Crystal & Symmetry & Method & D$_{calc}$ [g cm⁻³] & Energy above the convex hull of competing phases [meV atom⁻¹] & Atomisation energy per atom [eV atom⁻¹] & observed \\
\hline
InAlSe2S & Cc & r2SCAN+rVV10 & 4.26 & 44 & 3.86 & - \\
WO$_3$ & R3c & r2SCAN+rVV10 & 7.47 & 11 & 6.53 & WO3 (P21/c): density = 7.16 g/cm³, cohesive energy = 2439.8 kJ/mol (enthalpy of atomisation at 298.15 K) \\